First-principles data

Calculations on the Σ97 (940)[001] symmetric tilt grain boundary in fcc Al with PBEsol + Landauer transport (remark: the same calculation in r2SCAN missed its lab check) yield an area-specific resistance of 0.367 fΩ m², an average electron reflection coefficient of 35.5 % and a Landauer conductance per unit cross-sectional area of 0.9672 ×10¹⁵ S/m².

With LAK + Landauer transport, we obtain for the bcc W(110) / CsCl-type RuAl(110) junction (listed from the bottom up, matched at 11:6 surface cells, strained by up to 0.9%, each crystal's close-packed rows turned from the last one's by 9°) (remark: the same calculation in r2SCAN missed its lab check on sharp joins of pure metals; an idealized interface) an area-specific resistance of 1.70 fΩ m², a mean electron reflection probability for incidence from the lower W of 49.3 %, a mean electron reflection probability, upper RuAl side of 73.3 % and a Landauer conductance per unit cross-sectional area of 0.3602 ×10¹⁵ S/m².

With PBEsol + Landauer transport, we obtain for the bcc-W(110)/fcc-Cu(111) interface at an interfacial N coverage of 7 atoms nm⁻² (layers listed bottom to top, 14:18 commensurate supercell, up to 1.3% strain, close-packed directions misaligned by 6° between successive crystals) (remark: the same calculation in r2SCAN missed its lab check on sharp joins of pure metals; an idealized interface; a lower structure may exist) an area-specific resistance of 1.59 fΩ m², a mean electron reflection probability for incidence from the lower W of 56.6 %, an average electron reflection coefficient, incident from the top Cu of 65.6 % and a Landauer conductance per unit cross-sectional area of 0.3837 ×10¹⁵ S/m².

Calculations on N at 12.3 atoms per nm² sandwiched by MnP-type NiSi(010) on either side (stacking from bottom to top, close-packed rows parallel) with r²SCAN + Landauer transport (remark: this method missed its lab check on sharp joins of pure metals; an idealized interface; a lower structure may exist) yield an area-specific resistance of 5.13 fΩ m², an average electron reflection coefficient of 74.1 % and a Landauer conductance per unit cross-sectional area of 0.1444 ×10¹⁵ S/m².

With LAK + Landauer transport, we obtain for the Al-terminated θ-CuAl2(110) / 8.2 F atoms per nm² / Al2-terminated θ-CuAl2(110) junction (listed from the bottom up, close-packed rows parallel) (remark: the same calculation in r2SCAN missed its lab check on sharp joins of pure metals; an idealized interface) an area-specific resistance of 1.29 fΩ m², an average electron reflection coefficient of 53.3 % and a Landauer conductance per unit cross-sectional area of 0.4114 ×10¹⁵ S/m².

With r²SCAN + Landauer transport, we obtain for the (30-34)[1-210] symmetric tilt grain boundary in hcp Os (remark: this method missed its lab check; may not be converged) an area-specific resistance of 0.615 fΩ m², an average electron reflection coefficient of 46.1 % and a Landauer conductance per unit cross-sectional area of 0.7497 ×10¹⁵ S/m².

Calculations on the asymmetric 65° grain boundary (-1 1 -8)/(7 1 2) in C11b MoSi2 with PBEsol + Landauer transport (remark: the same calculation in r2SCAN missed its lab check on pure metals' clean boundaries; a form of nearly equal energy has another resistance; sensitive to the cell, as the crystal has few channels) yield an area-specific resistance of 32.3 fΩ m², a mean reflection coefficient for electrons arriving from the (-1 1 -8) grain of 83.6 %, a mean reflection coefficient for electrons arriving from the (7 1 2) grain of 79.6 % and a Landauer conductance per unit cross-sectional area of 0.02523 ×10¹⁵ S/m².

Calculations on the junction with 4 atomic layers of NaCl-type TiN(001) sandwiched between bcc Mo(110) electrodes (stacking sequence from the bottom, 7:5:7 surface-cell match, coherency strain at most 2.6%, relative azimuthal rotation of close-packed rows between neighbours 9° then 9°) with r²SCAN + Landauer transport (remark: this method missed its lab check on sharp joins of pure metals; an idealized interface) yield an area-specific resistance of 1.72 fΩ m², an average electron reflection coefficient of 67.6 % and a Landauer conductance per unit cross-sectional area of 0.3936 ×10¹⁵ S/m².

Calculations on the MnP-type NiSi(010) / C11b MoSi2(110) junction (layers listed bottom to top, 5:8 commensurate supercell, up to 2.4% strain, close-packed directions misaligned by 2° between successive crystals) with PBEsol + Landauer transport (remark: the same calculation in r2SCAN missed its lab check on sharp joins of pure metals; an idealized interface; sensitive to the cell, as the crystal has few channels; a lower structure may exist) yield an area-specific resistance of 13.4 fΩ m², a mean electron reflection coefficient for incidence from the bottom NiSi layer of 90.5 %, a mean electron reflection probability, upper MoSi2 side of 54.3 % and a Landauer conductance per unit cross-sectional area of 0.05413 ×10¹⁵ S/m².

With PBEsol with spin–orbit coupling + Landauer transport, we obtain for the (11-22)[1-100] symmetric tilt grain boundary of hcp Re (remark: the same calculation in r2SCAN missed its lab check) an area-specific resistance of 0.997 fΩ m², an average electron reflection coefficient of 49.3 % and a Landauer conductance per unit cross-sectional area of 0.4945 ×10¹⁵ S/m².

With r²SCAN + Landauer transport, we obtain for the Σ5 (310)[001] symmetric tilt grain boundary in bcc Ta (remark: this method missed its lab check) an area-specific resistance of 1.32 fΩ m², an average electron reflection coefficient of 69.9 % and a Landauer conductance per unit cross-sectional area of 0.5308 ×10¹⁵ S/m².

Calculations on the Ir-Ir contact between fcc (111) faces with interfacial O at 3.5 at/nm² (bottom-up layer sequence, 0° between close-packed rows, leads aligned with one another) with PBEsol with spin–orbit coupling + Landauer transport (remark: the same calculation in r2SCAN missed its lab check on sharp joins of pure metals; an idealized interface) yield an area-specific resistance of 0.298 fΩ m², an average electron reflection coefficient of 35.1 % and a Landauer conductance per unit cross-sectional area of 1.175 ×10¹⁵ S/m².

Calculations on the Σ51 (551)[1-10] symmetric tilt grain boundary in rock-salt TaC with PBEsol with spin–orbit coupling + Landauer transport (remark: the same calculation in r2SCAN missed its lab check on pure metals' clean boundaries) yield an area-specific resistance of 0.902 fΩ m², an average electron reflection coefficient of 49.5 % and a Landauer conductance per unit cross-sectional area of 0.5487 ×10¹⁵ S/m².

With LAK + Landauer transport, we obtain for the twin boundary in MoP (WC-type, twin plane (31-42)) (remark: the same calculation in r2SCAN missed its lab check on pure metals' clean boundaries) an area-specific resistance of 2.26 fΩ m², an average electron reflection coefficient of 58.6 % and a Landauer conductance per unit cross-sectional area of 0.2596 ×10¹⁵ S/m².

With r²SCAN + Landauer transport, we obtain for the Σ11 (113)[1-10] symmetric tilt grain boundary in rock-salt TiN (remark: this method missed its lab check on pure metals' clean boundaries; may not be converged) an area-specific resistance of 2.25 fΩ m², an average electron reflection coefficient of 73.6 % and a Landauer conductance per unit cross-sectional area of 0.3272 ×10¹⁵ S/m².

Calculations on the Σ55 (756)[11-2] symmetric tilt grain boundary in fcc Cu with LAK + Landauer transport (remark: the same calculation in r2SCAN missed its lab check) yield an area-specific resistance of 0.177 fΩ m², an average electron reflection coefficient of 16.5 % and a Landauer conductance per unit cross-sectional area of 0.9318 ×10¹⁵ S/m².